Calculated properties

Compound & Symmetry & System & Theory & Result \\
\hline
LiTiO(PO4) & P-1 & - & DFT (r2SCAN) & bulk modulus 91 GPa \\
Sr2Ca3Mg4 & P-3m1 & - & DFT (r2SCAN) & states at the Fermi level per eV per atom of its element (Sr 4d) 1.26; states at the Fermi level per eV per atom of its element (Ca 3d) 0.81 \\
InSbTe2 & R3m & - & r2SCAN+rVV10 & interband ε2 (3 eV) 19; interband ε2 (5 eV) 3.1 \\
Zn2RhF8 & C2/m & - & DFT (r2SCAN) & bulk modulus 77 GPa \\
FeGeF6 & P-1 & - & r2SCAN+U & Neel temperature 2.9 K; mean field temperature 4.5 K; Curie Weiss temperature -6.3 K; magnon bandwidth 0.70 meV; fastest magnon speed 0.44 km/s; slowest magnon speed 0.10 km/s \\
Gd2CI & P63/mmc & - & DFT (r2SCAN) & log moment slope with log volume 0.08; hydrostatic bulk modulus 66.9 GPa \\
La3Mg & I4/mmm & - & DFT (r2SCAN) & absorption of a small sphere in water (400 to 700 nm) 17 μm²/μm³; absorption of a small sphere in water (700 to 1350 nm) 3.5 μm²/μm³ \\
Hf3Zn7Al2 & R-3m & - & DFT (r2SCAN) & magnetic moment 0.0 μB per atom \\
NdClF2 & Cmcm & - & DFT (r2SCAN) & electron effective mass 0.94 electron masses \\
MgRu6Ga5 & Immm & 99Ru nuclear gamma resonance (NGR) spectrum & DFT (r2SCAN) & mean isomer shift against Ru metal -0.55 mm/s \\
CaMnO2Br & C2/m & - & hybrid DFT (HSE06) & calculated band gap 2.8 eV \\
Sc2Pd4InSn & R-3m & - & DFT (r2SCAN) & calculated band gap with spin-orbit coupling 0.00 eV \\